Computed values

We ran SevenNet-l3i5 (machine-learned potential) on BaSnS₃ in C2/m, monoclinic and found that its lowest optical phonon at the zone centre (negative if imaginary) is 30.68 cm⁻¹.

When CuGaSeTe in I2₁2₁2₁, orthorhombic is calculated with GGA-PBEsol, the formation energy is -0.3 eV/atom.

When La₃CuO₆ in P2/m, monoclinic is calculated with GGA-PBEsol, the bulk modulus is 130 GPa.

When ZnAu₂Al in P4/mmm, tetragonal (using the MgAu₂Al cell parameters) is calculated with AM05, the density of states within about 0.2 eV of the Fermi level is 0.238 states/eV per atom and the mean Fermi velocity is 12.68 10⁵ m/s.